DFT results

r2SCAN+D3(BJ) gives SnSSe (space group Ima2) (Ima2 order with 57% unlike pairs) an energy difference ΔE with respect to the Ima2 arrangement having 71% dissimilar-atom pairs of -2.341 meV/atom.